- Si–N bond rupture upon HF attack on the silicon nitride model compound Si(NH2)2(OH)-NHSiH3 in aqueous media, associative alternative to the lowest reaction path identified, at 1 M etchant with 6 more explicit waters: ωB97M-V/SMD//B3LYP-D4 (remark: this method missed its lab check; rough, as a constrained structure stands in for a saddle; ωB97M-V's Si-N barriers are far below those from measured etch rates) Gibbs energy barrier at 25 °C (largest rise from the reactants or any minimum reached first) 52.0 kJ/mol
- HF-induced cleavage of the Si-C bond of Si(OH)3-CH2F in water (cluster model of an as-deposited or plasma-treated low-k film), with 3 extra explicit water molecules and 1 M etchant, via an associative route: DLPNO-CCSD(T)/CBS//B3LYP-D4 plus ωB97M-V/SMD solvation (remark: this method missed its lab check) Gibbs energy barrier at 25 °C (largest rise from the reactants or any minimum reached first) 156.0 kJ/mol, log10 of the Eyring rate per bond in s⁻¹ (25 °C, 1 mol/L of etchant) -14.5
- aqueous cleavage of the Si-P bond of SiH2(OH)-PH2 (a cluster model of phosphorus-doped silicon) by F⁻ with NH4⁺, 3 more waters included explicitly, 1 mol dm⁻³ etchant with its components already associated, proceeds associatively, not by the lowest path found: LC-ωPBE-D3(BJ)/SMD//B3LYP-D4 (remark: this method missed its lab check) Gibbs energy barrier at 25 °C (largest rise from the reactants or any minimum reached first) 63.4 kJ/mol
- acetic-acid cleavage of the Si–N bond in SiF3–N(SiH3)2 (Si3N4 cluster model) in aqueous solution, associative alternative to the lowest reaction path identified, at 1 M etchant with 3 more explicit waters: PBE0-D3(BJ)/SMD//B3LYP-D4 (remark: this method missed its lab check; rough, as a constrained structure stands in for a saddle; ωB97M-V's Si-N barriers are far below those from measured etch rates) Gibbs energy barrier at 25 °C (largest rise from the reactants or any minimum reached first) 46.6 kJ/mol
- HF2⁻-induced splitting of Si(GeH3)(OH)2-GeH3 (SiGe model cluster) at its Si–Ge bond under aqueous conditions, with 6 extra explicit water molecules and 1 M etchant, via an associative route: r²SCAN-D4/SMD//B3LYP-D4 (remark: this method missed its lab check; ωB97M-V's barriers for Ge and SiGe are far above those from measured etch rates) Gibbs energy barrier at 25 °C (largest rise from the reactants or any minimum reached first) 47.7 kJ/mol, log10 of the Eyring rate per bond in s⁻¹ (25 °C, 1 mol/L of etchant) 4.4
- aqueous reaction Si(OH)3-NHSi(OH)3 + H3PO4 + H3O⁺ (Si–N cleavage, silicon nitride cluster model), explicit solvation by 3 extra waters, 1 molar etchant in preassociated form, associative channel: PBE0-D3(BJ)/SMD//B3LYP-D4 (remark: this method missed its lab check; ωB97M-V's Si-N barriers are far below those from measured etch rates) Gibbs energy barrier at 25 °C (largest rise from the reactants or any minimum reached first) 42.1 kJ/mol, log10 of the Eyring rate per bond in s⁻¹ (25 °C, 1 mol/L of preassociated etchant) 5.4
- NH3-promoted hydrolytic Ge-H bond rupture in the Ge(SiH3)3-H cluster of SiGe in water, extra explicit H2O: 3, etchant: 1 mol/L, pathway: direct, no adduct: r²SCAN-D4/SMD//B3LYP-D4 (remark: this method missed its lab check; ωB97M-V's barriers for Ge and SiGe are far above those from measured etch rates) Gibbs energy barrier at 25 °C (largest rise from the reactants or any minimum reached first) 126.3 kJ/mol, log10 of the Eyring rate per bond in s⁻¹ (25 °C, 1 mol/L of etchant) -9.3
- cleavage of the Si-Si linkage in the Si cluster model SiH3-SiH3 by aqueous F⁻, with 4 extra explicit water molecules and 1 M etchant, via an associative route: DLPNO-CCSD(T)/CBS//B3LYP-D4 plus ωB97M-V/SMD solvation (remark: this method missed its lab check; rough, as its top isn't a saddle) Gibbs energy barrier at 25 °C (largest rise from the reactants or any minimum reached first) 89.7 kJ/mol, log10 of the Eyring rate per bond in s⁻¹ (25 °C, 1 mol/L of etchant) -2.9
- Si–N bond rupture upon H3PO4 attack on the silicon nitride model compound SiF3-NHSiH3 in aqueous media, associative alternative to the lowest reaction path identified, at 1 M etchant with 2 more explicit waters: PBE0-D3(BJ)/SMD//B3LYP-D4 (remark: this method missed its lab check; ωB97M-V's Si-N barriers are far below those from measured etch rates) Gibbs energy barrier at 25 °C (largest rise from the reactants or any minimum reached first) 46.0 kJ/mol
- the aqueous cleavage of the Si-N bond of SiF3-N(CH3)2 (a cluster model of SiCN) by HF with H3O⁺, 3 further explicit waters, etchant at 1 mol/L, its parts already together, an alternative to the lowest path found, associative path: PBE0-D3(BJ)/SMD//B3LYP-D4 (remark: this method missed its lab check; ωB97M-V's Si-N barriers are far below those from measured etch rates) Gibbs energy barrier at 25 °C (largest rise from the reactants or any minimum reached first) 73.2 kJ/mol
- H3PO4-assisted hydrolysis of the Si-O bond of Si(C6H5)(OH)2-OSiH3 in water (cluster model of a low-k film or silane monolayer), with 3 extra explicit water molecules and 1 M etchant, via an associative route: ωB97M-V/SMD//B3LYP-D4 (remark: this method missed its lab check) Gibbs energy barrier at 25 °C (largest rise from the reactants or any minimum reached first) 87.7 kJ/mol, log10 of the Eyring rate per bond in s⁻¹ (25 °C, 1 mol/L of etchant) -2.6, log10 of the second-order Eyring rate constant per bond in L mol⁻¹ s⁻¹ (25 °C, dilute limit) -2.6
- the aqueous cleavage of the Ta-O bond of TaO(OH)2-OTaO(OH)2 (a cluster model of Ta2O5) by H3PO4, 6 further explicit waters, etchant at 1 mol/L, a path on which the metal first binds the new group: ωB97M-V/SMD//B3LYP-D4 (remark: this method missed its lab check; the metal has fewer neighbors than in many solids, so may react far more easily than its film; the metal may hold too few waters; ωB97M-V's barriers on metals are below measured ones; forms with a further bridge, which can be much lower, were left out) Gibbs energy barrier at 25 °C (largest rise from the reactants or any minimum reached first) 66.7 kJ/mol, log10 of the Eyring rate per bond in s⁻¹ (25 °C, 1 mol/L of etchant) 1.1
- the aqueous cleavage of the Si-O bond of Si(OSiH3)F2-OSiH3 (a cluster model of SiO2) by F⁻, 2 further explicit waters, etchant at 1 mol/L, associative path: PBE0-D3(BJ)/SMD//B3LYP-D4 (remark: this method missed its lab check) Gibbs energy barrier at 25 °C (largest rise from the reactants or any minimum reached first) 61.2 kJ/mol, log10 of the Eyring rate per bond in s⁻¹ (25 °C, 1 mol/L of etchant) 2.1
- aqueous cleavage of the Si-Si bond of SiH(OSiH3)(SiH3)-SiH3 (a cluster model of silicon's native oxide) by acid hydrolysis with H3O⁺, associative alternative to the lowest reaction path identified, at 1 M etchant with 3 more explicit waters: ωB97M-V/SMD//B3LYP-D4 (remark: this method missed its lab check; probably too high, as the hydronium must stay beside the bond) Gibbs energy barrier at 25 °C (largest rise from the reactants or any minimum reached first) 171.3 kJ/mol
- Hf-N scission by HF at an oxidized Hf nitride surface (aqueous, cluster model HfF3-NH2), 1 M etchant, 3 more waters treated explicitly, bond from the metal to the incoming group forms first: LC-ωPBE-D3(BJ)/SMD//B3LYP-D4 (remark: this method missed its lab check; the metal has fewer neighbors than in many solids, so may react far more easily than its film; the metal may hold too few waters; ωB97M-V's barriers on metals are below measured ones) Gibbs energy barrier at 25 °C (largest rise from the reactants or any minimum reached first) 52.4 kJ/mol, log10 of the Eyring rate per bond in s⁻¹ (25 °C, 1 mol/L of etchant) 3.6
- the aqueous oxidation of the Si-H bond of SiH(GeH3)2-H (a cluster model of SiGe) by peracetic acid with HF, 3 further explicit waters, etchant at 1 mol/L, its parts already together, one-step oxidation: LC-ωPBE-D3(BJ)/SMD//B3LYP-D4 (remark: this method missed its lab check) Gibbs energy barrier at 25 °C (largest rise from the reactants or any minimum reached first) 158.1 kJ/mol, log10 of the Eyring rate per bond in s⁻¹ (25 °C, 1 mol/L of preassociated etchant) -14.9